| Formula | Space group | Method | Remark | Calculated Eg [eV] | experimental value |
|---|---|---|---|---|---|
| tetragonal Pb₂InI₅ | No. 140 | HSE06 | - | 2.41 | - |
| triclinic Rb₂PbO₂ | No. 2 | G0W0 with spin-orbit coupling | - | 3.46 | - |
| tetragonal HgZn(SeCN)₄ | No. 82 | HSE06 | - | 3.30 | - |
| Nb2TcBe | Fm-3m | r2SCAN | - | 0.00 | - |
| orthorhombic cesium dibromochloride | No. 51 | HSE06 | - | 3.18 | - |
| 1T-GeS2 | P-3m1 | HSE06 | - | 1.46 | GeS2 (amorphous): optical gap = 3.07 eV |
| orthorhombic metatitanic acid | No. 46 | r2SCAN+D4 | - | 3.14 | - |
| cubic Sc₃AlB | No. 221 | PBEsol | - | 0.00 | - |
| tetragonal Na₅PrW₄O₁₆ | No. 88 | HSE06 | 4f levels left out | 5.81 | - |
| trigonal Ba₂MgH₆ | No. 164 | G0W0 with spin-orbit coupling | - | 4.90 | - |
| tetragonal BaMnZnP₂ | No. 119 | HSE06 | - | 0.79 | - |
| trigonal YZnCCl | No. 164 | HSE06+D3 | - | 2.57 | - |
| Gd2S3-type yttrium oxide | No. 62 | DD-r2SCANH with spin-orbit coupling | - | 5.18 | Y2O3 (Ia-3): band gap = 5.5 eV |
| orthorhombic Cs₂PtTe₂ | No. 71 | r2SCAN+rVV10 | - | 1.14 | - |
| orthorhombic SnICl | No. 74 | HSE06 | - | 1.61 | - |
| Li₄Al₃Ge₃O₁₂I sodalite | - | G0W0 with spin-orbit coupling | - | 6.28 | - |